Q: What does rev-vdW-DF2 give for the reaction Ru(Me-amd)2(CO)2* → Ru(Me-amd)(CO)2* + Me-amd* on Ru(10-15) precovered with 17.7 Si per nm² (1.69 nm² cell, Me-amd: N,N'-dimethylacetamidinate) (remark: the surface itself rearranges; the layer is metastable; DFT didn't follow the whole path)?
A: The Ru-N distance in the transition state (breaking bond) is 2.18 Å, the magnitude of the transition state's imaginary frequency (rigid slab) is 72 cm-1, the net Bader charge on the adsorbate in the transition state is -0.82 e and the zero-point correction to the forward barrier is -0.01 eV.